DFT results

Q: What does DFT-PBEsol give for the (1 0 0) MoCr3Rh4 surface (#139) (7.5 Å film) (remark: not the ground state; doubtful)?
A: The ⟨dNN⟩ is 2.542 Å, the film thickness measured between the outermost atomic centers is 5.651 Å and the smallest interatomic separation is 2.506 Å.

Q: What does DFT-r2SCAN give for the (0 0 1) BaNiSb surface (#198) (13.6 Å film)?
A: The ⟨dNN⟩ is 2.644 Å, the film thickness measured between the outermost atomic centers is 12.10 Å and the smallest interatomic separation is 2.390 Å.

Task: estimate the DFT-r2SCAN result for the (1 1 0) Ti2WAl surface (#123) (9.1 Å film).
Answer: ⟨dNN⟩ 2.690 Å, film thickness measured between the outermost atomic centers 7.001 Å and smallest interatomic separation 2.610 Å

Q: What does DFT-r2SCAN give for the (1 1 0) Fe2Pt4Ni3 surface (#12) (10.2 Å film)?
A: The ⟨dNN⟩ is 2.515 Å, the film thickness measured between the outermost atomic centers is 8.912 Å and the smallest interatomic separation is 2.436 Å.

Q: What does DFT-PBEsol give for the (1 0 0) ScMnSi surface (#129) (3.7 Å film)?
A: The ⟨dNN⟩ is 2.426 Å, the film thickness measured between the outermost atomic centers is 1.790 Å and the smallest interatomic separation is 2.341 Å.

Q: What does DFT-r2SCAN give for the (100) surface of Hf5RhSb2 (I4/mcm) (10.9 Å film)?
A: The ⟨dNN⟩ is 2.781 Å, the film thickness measured between the outermost atomic centers is 9.424 Å and the smallest interatomic separation is 2.614 Å.

Q: What does DFT-r2SCAN give for the (11-20) surface of SrPtO3 (R-3) (11.1 Å film)?
A: The ⟨dNN⟩ is 2.070 Å, the film thickness measured between the outermost atomic centers is 10.36 Å and the smallest interatomic separation is 1.882 Å.

Q: What does DFT-r2SCAN give for the (1 1 0) Pd5Sn2 surface (#72) (11.5 Å film)?
A: The ⟨dNN⟩ is 2.711 Å, the film thickness measured between the outermost atomic centers is 10.32 Å and the smallest interatomic separation is 2.677 Å.

Q: What does DFT-HSE06 give for the (0 0 1) K2NiF4 surface (#139) (13.0 Å film) (remark: not the ground state)?
A: The ⟨dNN⟩ is 2.208 Å, the film thickness measured between the outermost atomic centers is 10.57 Å and the smallest interatomic separation is 1.995 Å.

Task: estimate the DFT-r2SCAN result for the (110) surface of Mg3TiNi4 (P4/mmm) (4.2 Å film).
Answer: ⟨dNN⟩ 2.432 Å, film thickness measured between the outermost atomic centers 3.269 Å and smallest interatomic separation 2.313 Å

Q: What does DFT-HSE06 give for the (0 1 0) K2HgCl4 surface (#12) (6.2 Å film)?
A: The ⟨dNN⟩ is 2.687 Å, the film thickness measured between the outermost atomic centers is 5.154 Å and the smallest interatomic separation is 2.371 Å.

Task: estimate the DFT-PBEsol result for a (110)-oriented slab of Zr2MoCu (about 7 Å thick, with Au for the outermost Cu).
Answer: ⟨dNN⟩ 2.786 Å, geometric thickness (center to center of the outermost atoms) 4.760 Å and shortest interatomic distance between a substituted site and the remainder of the film 2.858 Å